{"formula": "hexagonal CdPd₃", "sg": "No. 194", "xc": "r2SCAN", "density of states within about 0.4 eV of the Fermi energy [states/eV per atom]": 0.803, "shear modulus (VRH average) [GPa]": 34.50, "VRH Young's modulus [GPa]": 96.19, "elastic constant C11 [GPa]": 199.6, "elastic constant C12 [GPa]": 147.1, "elastic constant C13 [GPa]": 106.7}
{"formula": "orthorhombic PdNaKSe₂ (110)", "sg": "No. 36", "case": "3.6 Å film", "xc": "WC", "electron affinity χ [eV]": 2.38}
{"formula": "orthorhombic Cd₃Mg₂S₄Se", "sg": "No. 44", "xc": "PBEsol", "remark": "without LO-TO splitting", "top zone-centre optical mode [cm⁻¹]": 364}
{"formula": "trigonal Zr₂Hf₂Se₅Te₃", "sg": "No. 156", "xc": "HSE06+D3(BJ)", "density of states within about 0.4 eV of the Fermi energy [states/eV per atom]": 0.117}
{"formula": "orthorhombic AlZr₃S", "sg": "No. 63", "case": "substitutional Hf on the Zr site (15-fold site), 1 in 18", "xc": "vdW-DF-cx", "remark": "doubtful: it includes the strain energy of another functional's geometry", "ΔE_sub [eV]": 0.24}
{"formula": "cubic GaIr₇", "sg": "No. 225", "xc": "HISS", "bulk modulus K [GPa]": 380}
{"formula": "monoclinic Ti₃B₄", "sg": "No. 12", "case": "substitutional Au on the Ti site (7-fold site), 1 in 15", "xc": "PBEsol", "density of states within about 0.4 eV of the Fermi energy [states/eV per atom]": 0.355}
{"formula": "monoclinic FeCuBr₂I₂", "sg": "No. 5", "case": "neutral I vacancy, 30-atom cell", "xc": "HSE06", "remark": "not the ground state", "calculated max. energy gap near EF [eV]": 1.166, "calculated E_LUMO − E_HOMO [eV]": 1.166, "total spin moment ms of the cell [Bohr magnetons]": 24, "max. atomic spin moment ms [Bohr magnetons]": 3.904}